Computed values

CdAg2SiTeSe3 in Cm, Cu_Cd; the study of a defect (r²SCAN+rVV10, against HSE06's band edges); formation energy of the defect with the Fermi level at mid-gap, under growth conditions that favour it 0.15 eV